Simulation summary

According to GGA-PBEsol, Cu2ZnIn2Se3S2 (Cm) has a G_VRH of 25.26 GPa, a modulus of elasticity (Hill average) of 67.40 GPa, a Poisson's ratio ν_H in the Hill approximation of 0.334, a polycrystalline P-wave velocity of 4.344 km s⁻¹, a transverse sound velocity v_t of the polycrystalline aggregate of 2.167 km s⁻¹ and a θ_D from the mean sound velocity of 257.1 K. According to PET-MAD-S 1.6 (machine-learned potential), GaWTaTi (F-43m) has a G_VRH of 52.71 GPa, a modulus of elasticity (Hill average) of 143.3 GPa, a C11 of 198.1 GPa, a C12 of 154.6 GPa, a C44 of 93.96 GPa and a Poisson's ratio ν_H in the Hill approximation of 0.359.